First-principles data

Crystal & Symmetry & Case & Method & Remark & Result \\
\hline
aqueous cleavage of the Ti-N bond of Ti(NH2)3-NHTi(NH2)3 (a cluster model of a nitrogen-rich nitride of Ti) by H2O2 (keeping its O-O bond) & - & 3 additional explicit water molecules, 1 M etchant, pathway in which the metal first binds the incoming group & ωB97M-V/C-PCM//B3LYP-D4 & this method missed its lab check; includes the metal's uptake of water; the metal may hold too few waters; forms with a further bridge, which can be much lower, were left out & Gibbs energy of the second transition state relative to the separated reactants (H transfer, 25 °C) -346.2 kJ/mol; Gibbs energy of the third transition state relative to the separated reactants (Ti-O forms, 25 °C) -353.8 kJ/mol; Gibbs energy of the third intermediate relative to the separated reactants (with the bond whole and a new group other than water on the metal, 25 °C) -428.2 kJ/mol \\
Re & P63/mmc & Be migration by the vacancy mechanism, on Re's site, paired with a vacancy of Re & r2SCAN meta-GGA & - & Bader charge of Be (at the transition state) 1.42 e; magnetic moment of Be (at the transition state) 0 μB; relaxation volume (at the transition state) -8.0 Å³; shortest Be-Re distance (at the transition state) 2.49 Å \\
monoclinic ZrO2 & P21/c & Ta on Zr's site next to Y on Zr's site, charge -1, spin 1/2, about C1 symmetry, nucleus: Ta with 7 O at 2.01 to 2.24 Å, part of the defect and with the most spin & r2SCAN on HSE06 geometries & transition-metal guests' couplings missed their lab check; the orbital term is left out, and may be large; the isotropic part lacks core polarization; in a test radical the isotropic part was over 25% off the all-electron value & axial ¹⁸¹Ta hyperfine coupling b (A∥ = a + 2b) -51.5 MHz \\
homogeneous gas reaction in which SnHCl$_3$ and AlH$_3$ swap ligands to yield SnH$_2$Cl$_2$ and AlH$_2$Cl & - & - & ωB97M-V//ωB97X-D3(BJ) & not checked against measurements & reaction enthalpy at 298 K -86.2 kJ/mol; Gibbs energy of reaction at 100 °C and 1 bar -92.4 kJ/mol; Gibbs energy of reaction at 200 °C and 1 bar -94.3 kJ/mol; Gibbs energy of reaction at 300 °C and 1 bar -96.2 kJ/mol; Gibbs energy of reaction at 400 °C and 1 bar -98.1 kJ/mol \\
4H-SiC(000-1) with a single hydrogen atom chemisorbed on each first-layer C atom & - & etch step H2O2(g) → H2O (near the surface, with no covalent bond to it) + O (on the site's neighbour Si and a further C), with the surface's Si-C parted (the first reaction of H2O2 near the C-Si back bond of (*Si)3CH), periodic slab with a lateral area of 0.98 nm² & HSE06-D3(BJ)//r2SCAN+rVV10 & on the hexagonally stacked one of this polytype's two terraces & calculated gap of the thin slab with its surface states (before the step) 3.52 eV; highest occupied level of the slab (before the step, relative to vacuum) -4.45 eV; lowest unoccupied level of the slab (before the step, relative to vacuum) -0.93 eV; calculated gap of the thin slab with its surface states (with the products adsorbed) 3.47 eV \\
amorphous InGaZnO$_4$ cooled from the melt at 3 K/ps & - & Zn atom (bonded to 4 O; 2.49 Å from the defect) at interstitial H (charge +1; as a hydroxyl; nearest metals Ga at 2.4 Å, Zn at 2.5 Å, In at 2.6 Å, In at 3.1 Å and Zn at 3.1 Å) & HSE06 on r2SCAN geometries & such values missed their lab check; a learned potential made the glass & quadrupole coupling C_Q of ⁶⁷Zn -33.8 MHz \\
WSi$_2$ & I4/mmm & osmium in an interstitial position & r2SCAN meta-GGA & - & Bader charge of Os -3.19 e; magnetic moment of Os 0 μB; relaxation volume 29.1 Å³; shortest Os-Si distance 2.17 Å; shortest Os-W distance 2.67 Å \\
amorphous indium gallium oxide with an atomic In:Ga ratio of 2:1 & - & O atom (of a hydroxyl; neighbours Ga at 1.96 Å (which has 5 O), Ga at 2.28 Å (5 O), In at 2.28 Å (6 O); H at 0.990 Å; 0.99 Å from the defect) at interstitial H (charge +1; as a hydroxyl; nearest metals Ga at 2.4 Å, In at 2.6 Å, Ga at 2.7 Å, In at 2.7 Å and Ga at 2.8 Å) & r2SCAN meta-GGA & such values missed their lab check; a learned potential made the glass & quadrupole coupling C_Q of ¹⁷O -4.47 MHz; field-gradient asymmetry η 0.56 \\
ferroelectric TaLiO$_3$ & R3c & substitutional zinc on the lithium site & HSE06 hybrid DFT & a less sure level; may be too deep; the host's gap is unsure; this method missed its lab check & transition level below conduction band (+1/0) 0.18 eV \\
Ge & - & lattice vacancy paired with fluorine in an interstitial position, at the measured lattice, charge 0, spin 1/2, about Cs symmetry, nucleus: Ge with 3 Ge at 2.43 to 2.46 Å and 1 F at 2.80 Å, with the most spin & DD-PBE0 on HSE06 geometries & sensitive to the k-mesh & net spin on the atom (in its Voronoi cell) 0.418 electrons \\
anatase TiO2 & I41/amd & Co on Ti's site, net spin 2 μB at charge +1 and 1 μB at charge 0 & DD-r2SCAN & the same atoms are lower as another defect; a lower electronic state was found; the carrier changes its orbital on the way; the host also self-traps holes; such barriers missed their lab check, and real ones can be far lower & Marcus capture barrier (hole capture at charge 0) 0.00 eV \\
GaN & - & substitutional oxygen on the nitrogen site paired with substitutional sulfur on the nitrogen site, total magnetic moment 1 μB for q = +1 and 0 μB for q = 0 & DD-r2SCAN & one charge is never the lowest (negative U); the pair isn't bound at some charges; one vibration describes it poorly; such values missed their lab check & Huang Rhys factor (charge +1, from the geometry of charge 0) 45; effective phonon energy (charge +1, along the +1/0 configuration coordinate) 27 meV; effective phonon energy (charge 0, along the +1/0 configuration coordinate) 28 meV; emission width at 0 K (hole capture at charge 0) 0.45 eV \\
amorphous In-Ga-Zn oxide (In:Ga:Zn = 1:1:4) & - & In atom (bonded to 5 O at 2.08 to 2.27 Å), defect-free, quenched sample 6 & r2SCAN with semicore states & such values missed their lab check, which had only other elements; a learned potential made the glass & quadrupole coupling C_Q of ¹¹⁵In -195 MHz \\
isolated Ag(ads) on biaxially strained Ta(110) (ε = −3%, compressive) & - & - & RPBE & not checked against measurements & hopping diffusion barrier in the easiest direction 0.221 eV \\
inward diffusion of F at the Rh(100) surface & - & the most weakly bound atom of an adsorbed layer of 10.4 F atoms/nm² (6 per cell), with the others left on the surface, from its most stable site on the surface to that up to 2.15 Å deep & rev-vdW-DF2 & not checked against measurements; the saddle leads to a state with another adatom moved & overall barrier (without zero-point energy) 2.72 eV \\
surface-bound Al(N(CH$_3$)$_2$)Cl$_2$ on NiAl (100), Al-terminated & - & - & detailed balance with unit sticking on RPBE//rev-vdW-DF2 & the same calculation in rev-vdW-DF2 missed its lab check on binding energies & log10 of the desorption rate constant in s⁻¹ (200 °C) -0.8; log10 of the desorption rate constant in s⁻¹ (300 °C) 2.5; log10 of the desorption rate constant in s⁻¹ (400 °C) 4.8 \\
Al$_2$O$_3$/4H-SiC(0001) & - & O atom (bonded to 1 H at 0.97 Å, 1 Si at 1.73 Å and 1 Al at 1.93 Å; bonded to the added H; 0.8 Å into the amorphous Al2O3 from the interface at the Si face (0001) of 4H-SiC) at interstitial H (charge +1; 1.2 Å into the amorphous Al2O3 from the interface at the Si face (0001) of 4H-SiC) in a stack & PBEsol ΔSCF on HSE06 geometries & atoms' shifts narrowly missed their lab check; one small model of the interface & core-level O 1s binding-energy shift (relative to the same atom without the defect) 3.50 eV; initial-state part of the O 1s shift (relative to the same atom without the defect) 3.05 eV; final-state (screening) part of the O 1s shift (relative to the same atom without the defect) 0.45 eV \\
α-Al$_2$O$_3$ & - & substitutional germanium on the aluminum site paired with an oxygen-site vacancy, total magnetic moment 1 μB for q = -2 and 0 μB for q = -3 & HISS & the same atoms are lower as another defect; a lower electronic state was found; such values missed their lab check & relaxation energy (charge -2, from the geometry of charge -3) 1.38 eV; Huang Rhys factor (charge -2, from the geometry of charge -3) 30; effective phonon energy (charge -2, along the -2/-3 configuration coordinate) 37 meV; relaxation energy (charge -3, from the geometry of charge -2) 1.47 eV; Huang Rhys factor (charge -3, from the geometry of charge -2) 33; effective phonon energy (charge -3, along the -2/-3 configuration coordinate) 37 meV \\
the reaction CH3CH2I* → CH3CHI* + H* on Ru(0001) precovered with 5.9 Cl per nm² & - & 1.02 nm² cell & r2SCAN+rVV10//rev-vdW-DF2 & the same calculation in rev-vdW-DF2 missed its lab check on clean surfaces' barriers; the barrier may be too high, as the path starts above the reactants' lowest state & activation barrier from the adsorbed reactant 0.95 eV; reverse activation barrier from the separately adsorbed products 0.68 eV \\
S diffusion along the coincidence interface of Ir(111) with bcc Ta(110) & - & 6:5 coincidence cell, rotation angle 19.5°, Ta strained by 0.8% and -1.3% & RPBE & the same calculation in r2SCAN missed its lab check; an idealized interface; metastable, as the host can rebuild around the defect; the defect probably lies lower away from the interface & activation energy including any defect formation (along [-101]) 0.51 eV; activation energy including any defect formation (along [1-21]) 0.51 eV \\
O interstitial near the Si(001) interface with SiO$_2$ & - & 0.4 Å into Si from interface 1, 2 Si bonds at q = +2, 2 Si bonds at q = -2 & r2SCAN meta-GGA & one site in one model; one charge is only metastable; includes a wider rearrangement of the stack; the defect moves or rebonds away from this site; its depth differs with its charge; the same calculation in HSE06 missed its lab check & transition level above valence band of Si (+2/+1) -0.33 eV; transition level above valence band of Si (+2/0) -1.51 eV; transition level above valence band of Si (+1/0) -2.70 eV \\
O-deficient site (V_O) with added S close to the a-SiO$_2$/a-InGaZnO$_4$ interface & - & a-InGaZnO$_4$ side of interface 1, d = 0.8 Å & HSE06 hybrid DFT & one site in one model; a lower structure may be missing; includes a wider rearrangement of the stack; not checked against measurements & binding energy (positive if bound) relative to a free S atom (charge +2 before and after) 2.12 eV \\
reaction CH3C* → CH3* + C* on Al-terminated D023-ZrAl3(110) & - & - & harmonic transition-state theory on r2SCAN+rVV10//rev-vdW-DF2 & the same calculation in rev-vdW-DF2 missed its lab check on barriers & log10 of the forward rate constant in s⁻¹ (200 °C) -1.4; log10 of the forward rate constant in s⁻¹ (300 °C) 1.2; log10 of the forward rate constant in s⁻¹ (400 °C) 3.0; log10 of the backward rate constant in s⁻¹ (300 °C, per site at unit coverages) 3.1 \\
β-Si$_3$N$_4$(0001) carrying OH at 6.0 per nm² and NH at 6.0 per nm², with 6.0 OH per nm² converted to Br & - & removal of one surface atom as SiBr4(g), lateral cell area of 1.50 nm² & rev-vdW-DF2//r2SCAN+rVV10 & not checked against measurements; an upper bound; the starting surface has a lower form & removal energy (at the easiest site found, with any ligands taken from the surface) 7.60 eV \\